DFT results

slab of Pca2_1 Hf₀.₅Zr₀.₅O₂(111) in contact on both sides with the (111) surface of short-circuited rhodium electrodes, 6 cation planes thick, ordered alloy, fcc Rh strained to fit the film, abrupt single-domain model, polarization counted from cubic fluorite, with 1/2 O added and 1/2 H added for each outermost cation at its top interface, polarized toward the top interface
functional: TASK on r2SCAN+rVV10 geometries
remark: the same calculation in HSE06 missed its lab check
Φn (P pointing away from the interface): 2.55 eV
electron barrier Φe at the interface with positive bound polarization charge: 2.99 eV
hole barrier Φh at the interface with negative bound polarization charge: 2.77 eV
Schottky barrier for holes ΦBp (P toward the contact): 2.33 eV

initially unpassivated tungsten (110) surface with sulfur adsorbed to an areal density of 3.5 atoms/nm², reaction H2S(g) → S(surface) + H2(g), surface area of 0.85 nm² per cell
functional: RPBE//r2SCAN+rVV10
remark: r2SCAN+rVV10 missed its lab check
cumulative average reaction energy up to this coverage, starting from zero: -2.68 eV

ZrO2 (space group Pca21), interstitial As
functional: r2SCAN
remark: the guest may have taken a host atom's site; this charge state isn't settled
shortest As–Zr bond length, q = -5: 2.49 Å

regular As-As bond with added H and F near the interface of Al2O3 on As-terminated In0.5Ga0.5As(001), 1.2 Å deep in In₀.₅Ga₀.₅As, interface 1, top As-terminated In₀.₅Ga₀.₅As(001)/Al₂O₃ interface
functional: HISS
remark: one site in one model; one charge is only metastable; includes a wider rearrangement of the stack; the same calculation in HSE06 missed its lab check
E(+1/0) − EV, with EV of In₀.₅Ga₀.₅As: -0.12 eV
E(0/-2) − EV, with EV of In₀.₅Ga₀.₅As: 1.38 eV

rutile SnO2 (space group P42/mnm), N on O's site next to N on O's site, charge 0, spin 1, about C2h symmetry, nucleus: N with 3 Sn at 2.10 to 2.11 Å, part of the defect and with the most spin, mean of 2 alike
functional: HSE06
nitrogen-14 hyperfine interaction tensor eigenvalue closest to zero: -5.24 MHz
¹⁴N principal hyperfine coupling constant (middle by magnitude): -5.45 MHz
principal ¹⁴N hyperfine coupling constant of largest magnitude: 56.9 MHz
core spin-polarisation contribution to the ¹⁴N Fermi contact term: -21.4 MHz

N diffusion along the coincidence interface of Mo(110) with N-terminated WC-type TaN(0001), commensurate 15:14 interface supercell, rotated 0.4°, TaN strained 1.4%/-0.7%
functional: r2SCAN
remark: this method missed its lab check; an idealized interface
barrier to interstitial diffusion of N along [-111]: 2.43 eV
barrier to interstitial diffusion of N along [1-12]: 2.43 eV

bare (0001) β-Si₃N₄, surface N atom (bonded to 2 Si, and to Ti of the adsorbate; 0.3 Å below the adsorbate-free surface's top heavy atom; N-Si 1.68 to 1.72 Å, N-adsorbate Ti 2.34 Å) beside reacted Ti(NMe2)4 (split into C6H18N3Ti (on N and Si) and C2H6N (on Si)), coverage 0.67 × 10¹⁴ cm⁻²
functional: r2SCAN on r2SCAN+rVV10 geometries
remark: the surface is metastable, as it has a lower form; other products may be lower
ground-state Bader charge of N: -2.14 e
Bader charge of N with the core hole (hole charge included): -1.64 e

bare m-HfO₂(001) surface, C atom (bonded to 2 O, and to O and Hf of the surface) of intact adsorbed CO2, coverage 0.95 × 10¹⁴ cm⁻²
functional: r2SCAN on r2SCAN+rVV10 geometries
remark: the surface is metastable, as it has a lower form
ground-state Bader charge of C: 2.29 e

rearranged configuration of the OH-covered amorphous Al₂O₃ surface after exchange of 0.9 OH groups per nm² for Br, surface area of 1.11 nm² per cell
functional: r2SCAN+rVV10
remark: a rebuilt layer, which a real surface needn't reach; one patch of a glass that a learned potential made
ΔV_vac relative to the unmodified surface, referenced to the bulk-like potential in the slab interior: 0.71 eV

SnS-type PbSnSeTe monolayer with Sn and Te on top and Pb and Se on the bottom, with the ferroelectric distortion removed, ferroelectric-phase lattice kept
functional: PBEsol
remark: not checked against measurements; it has no polar well
relative energy (polar phase set to zero): 0.00 meV per 4-atom cell

zinc-blende ZnS (space group F-43m), As on Zn's site
functional: DD-RSH-CAM
shortest As–S bond length, q = +3: 2.19 Å
off-center distance of the As dopant, charge state +3: 0.01 Å
shortest As–S bond length, q = +2: 2.30 Å
off-center distance of the As dopant, charge state +2: 0.05 Å
shortest As–S bond length, q = +1: 2.36 Å
off-center distance of the As dopant, charge state +1: 0.18 Å

substrate-free 1L-InSe with one adsorbed Cr atom
functional: HSE06
preferred charge state when the Fermi level lies at the middle of the band gap: 1 e
upper end of the range of stable charges: 1 e
lowest stable charge state: 0.00 e

reaction SiH3N(CH3)2* → N(CH3)2* + SiH3* on Si-terminated IrSi(011) (axes b < a < c) precovered with 7.6 Cl per nm², in-plane cell area 1.57 nm²
functional: harmonic transition-state theory on optB88-vdW//rev-vdW-DF2
remark: the same calculation in rev-vdW-DF2 missed its lab check on clean surfaces' barriers; it may split as it lands; the layer rearranges into a higher form than its reference, and a lower one may exist; may be too fast, as any rise to the separated fragments isn't counted
log10(kf/s⁻¹) at 200 °C: -12.4
log10(kf/s⁻¹) at 300 °C: -8.5
log10(kf/s⁻¹) at 400 °C: -5.8

a-InGaO (In:Ga = 1:2), O atom (bonded to 1 In and 2 Ga at 1.84 to 2.22 Å), defect-free, melt-quenched sample 8
functional: LAK on r2SCAN geometries
remark: such values missed their lab check; a learned potential made the glass
nuclear quadrupole coupling constant C_Q of ¹⁷O: 4.26 MHz

AlN(10-10), with one NH2 on each top Al and one H on each top N, band of the antisymmetric Al-N stretch of NH bonded to three Al (2 modes per cell) at the reacting site after the step N-H* + N-Hf(NH2)3* → (N)2Hf(NH2)2* + NH3 (earlier: HfCl4 binds at N-H and loses Cl as HCl, then NH3 replaces the grafted group's Cl with NH2, releasing HCl (three times)), 0.9 nm² cell
functional: r2SCAN+rVV10
remark: not checked against measurements; the product may have lower forms; less sure, as it couples to atoms that were held
infrared intensity per cell for polarization perpendicular to the surface: 2.3 km/mol

dissociation step *Ni(CO)₄ → *Ni(CO)₃ + *CO on the (110) facet of NiAl terminated by both Al and Ni
functional: RPBE//rev-vdW-DF2
remark: no saddle was found on the path
proposed-path barrier height above the adsorbed initial state: 0.00 eV
maximum energy along the proposed reaction path, relative to the gas-phase reactant: -0.39 eV

diamond-cubic Ge (space group Fd-3m, cubic), Na substitutional (Na_Ge), -3 charge state, Na relaxes to an interstitial-like position next to the vacated site
functional: r2SCAN + T-matrix
remark: not checked against measurements; rough, as an atom is too loosely held to be harmonic
lowest resonant phonon-scattering frequency, sharp or broad, from the scattering phase shifts: 1.7 THz

dissociation step *Co(CH₂CHCH)(CO)₃ → *Co(CO)₃ + *CH₂CHCH on the (110) facet of CoSi₂ terminated by both Co and Si
functional: rev-vdW-DF2
remark: further bonds break past the saddle
transition-state Co–C bond length for the bond being broken: 2.51 Å
absolute value of the transition-state imaginary frequency, frozen slab: 76 cm⁻¹
total net Bader charge of the adsorbed species in the TS geometry: -1.57 e
ZPVE correction to the forward barrier height: -0.04 eV

Si(CH3)2(OC(CF3)(CHC(CF3)(O))) adsorbed on Cu(111)
functional: rev-vdW-DF2
maximum C-C bond length within the adsorbate: 1.53 Å
d(C–F) in the adsorbate: 1.36 Å

a-InGaO (In:Ga = 1:1), O atom (neighbours Ga at 1.89 Å (which has 4 O), Ga at 1.93 Å (4 O), Ga at 1.97 Å (5 O); 2.45 Å from the defect) at an O vacancy holding two H (charge 0; as two H on metals; the missing O was bonded to 3 Ga; nearest metals Ga at 1.6 Å, Ga at 2.1 Å, Ga at 2.4 Å, In at 3.3 Å and Ga at 3.4 Å)
functional: r2SCAN
remark: not checked against measurements; a learned potential made the glass; includes a lasting rearrangement of the glass; with the core hole its sign may differ
initial-state O 1s core-level binding energy shift relative to the O average in the defect-free film: 0.93 eV
initial-state O 1s core-level binding energy shift relative to the same atom in the defect-free structure: 0.58 eV

R3m InGaZnO₄ with Sn substituted for 4% of the Zn atoms (4.9×10²⁰ cm⁻³), Ga/Zn layer-ordered crystal, periodic neutral dopants, pristine r2SCAN cell, no SOC
functional: LAK on r2SCAN geometries
remark: the same calculation in HSE06 missed its lab check
electron optical mass parallel to c for the rigid-band host at equal carrier concentration: 0.426 m₀
optical effective mass normal to c of the undoped host at the same electron density in the rigid-band approximation: 0.412 m₀

the reaction Mo(CH2CHCH2)Cp(CO)2* → Mo(CH2CHCH2)(CO)2* + (Cp)* on Mo(110) precovered with 1.1 (Cp) per nm², 1.75 nm² cell
functional: harmonic transition-state theory on RPBE//rev-vdW-DF2
remark: it may split as it lands; the saddle has no imaginary mode on a rigid slab; a lower path may have been missed; DFT didn't follow the whole path; may be too fast, as any rise to the separated fragments isn't counted
log10(kf/s⁻¹) at 200 °C: -11.7
log10(kf/s⁻¹) at 300 °C: -7.4
log10(kf/s⁻¹) at 400 °C: -4.4

4H-SiC (space group P63mc), B on C's site next to Mg on Si's site, on the quasi-cubic site of C and the quasi-cubic site of Si, net spin 0 μB at charge -1 and 1 μB at charge -2, in a metastable form at charge -1
functional: HISS
remark: such values missed their lab check
relaxation energy in charge state -1, from the equilibrium geometry of charge state -2: 0.47 eV
HR factor, q = -1, starting at the q = -2 geometry: 6.7
effective mode energy in charge state -1, one-dimensional -1/-2 configuration coordinate: 63 meV
relaxation energy in charge state -2, from the equilibrium geometry of charge state -1: 0.51 eV
HR factor, q = -2, starting at the q = -1 geometry: 6.8
effective mode energy in charge state -2, one-dimensional -1/-2 configuration coordinate: 69 meV

InAlP2 (space group P-4m2), Ti on Al's site
functional: r2SCAN
shortest Ti–P bond length, q = 0: 2.45 Å
off-center distance of the Ti dopant, charge state 0: 0.00 Å
shortest Ti–P bond length, q = -1: 2.47 Å
off-center distance of the Ti dopant, charge state -1: 0.01 Å

amorphous indium gallium zinc oxide with an atomic ratio of In:Ga:Zn = 3:1:1, O atom (neighbours Ga at 1.83 Å (which has 4 O), Zn at 1.95 Å (4 O), In at 2.08 Å (5 O)), quenched, defect-free, sample ID 8, 1 eV broadening applied, energy calibrant: measured ZnO peak
functional: r2SCAN with half a core hole
remark: such values missed their lab check; a learned potential made the glass
onset energy of the oxygen K-edge NEXAFS spectrum at the 0.25 Mb level: 532.06 eV
intensity-weighted mean energy of the O K-edge absorption (528–548 eV): 538.94 eV
O K-edge XAS peak position (1st of 2 peaks): 535.5 eV
O K-edge XAS peak position (peak 2 of 2): 540.5 eV

MoP (molybdenum phosphide) (space group P-6m2, hexagonal), substitutional Ir on the P site (Ir_P)
functional: PBEsol on r2SCAN geometries
remark: not checked against measurements
heat of solution of iridium (references: bulk Ir and bulk P): 4.16 eV

the reaction CH3CH2C* → CH3CHC* + H* on Si/Ti-terminated Ti5Si3(0001)
functional: optB88-vdW//rev-vdW-DF2
remark: the same calculation in rev-vdW-DF2 missed its lab check; the program warned about an electronic state; the barrier may be too low, as DFT didn't follow the whole path
forward activation barrier from the adsorbed reactant: 0.82 eV

bare Ta(110), ordered monolayer of the carboxylic acid C12H25NO2 (R-COOH → RCOO* + ½ H2, R = 11-aminoundecyl)
functional: optB88-vdW on rev-vdW-DF2 geometries
remark: not checked against measurements; a small difference, which magnifies errors; at one density or more, a carboxylate has bent over, and binds through its carbon too
reaction energy per additional molecule as coverage goes from 3.72 to 4.35 nm⁻² (negative if favourable): -3.5 eV
reaction energy per additional molecule as coverage goes from 4.35 to 5.21 nm⁻² (negative if favourable): -3.7 eV

amorphous indium gallium zinc oxide with an atomic ratio of In:Ga:Zn = 1:2:1, O atom (bonded to 1 In, 1 Ga and 2 Zn; 3.15 Å from the defect) at an O vacancy (charge 0; the missing O was bonded to 1 In and 2 Ga; nearest metals Ga at 1.5 Å, Ga at 1.8 Å, In at 2.9 Å, In at 2.9 Å and Zn at 3.2 Å)
functional: HSE06 on r2SCAN geometries
remark: such values missed their lab check; a learned potential made the glass
nuclear quadrupole coupling constant C_Q of ¹⁷O: -2.24 MHz

third transition state in the aqueous cleavage of the In-O bond of In(OH)2(H2O)-OIn(OH)2(H2O) (a cluster model of In2O3) by two HF, 3 further explicit waters, etchant at 1 mol/L, its parts already together, a path on which the metal first binds the new group; at this point: In-O breaks
functional: ωB97M-V/SMD//B3LYP-D4
Wiberg bond index of the In–O bond to the leaving group: 0.05
IAO atomic charge at the In centre: 1.66 e
IAO partial charge of the leaving oxygen atom: -0.92 e

amorphous SiO2 with 1.4 free OH per nm², etch step (*O)2SiF2 + HF(g) + NH3(g) → (*O)SiF3 + *OH + NH3(g) (HF breaking the Si-O back bond, with NH3 as the proton's relay; once the site has reacted with 1 HF), at the Si that starts bonded to F at 1.58, F at 1.58, O at 1.59 and O at 1.60 Å, whose 1.60 Å bond breaks, 1.45 nm² cell
functional: HSE06-D3(BJ)//r2SCAN+rVV10 with a ωB97M-V cluster correction
remark: r2SCAN+rVV10 missed its lab check on barriers; a better way to the gas may need less; a higher saddle may lie on the way; no saddle was found; one patch of a glass that a learned potential made; one site of one small amorphous model; the surface is metastable, as it has a lower form
activation energy relative to the start of the reaction path: 1.02 eV

Ta4N3 (space group I4/mmm), Ge on N's site, vacancy-ordered rock-salt structure, the lowest of the inequivalent sites
functional: r2SCAN
q_Bader(Ge): -1.43 e
Ge magnetic moment: 0 μB
relaxation volume ΔV_rel: 14.2 Å^3
shortest germanium-tantalum distance: 2.40 Å
shortest germanium-nitrogen distance: 3.09 Å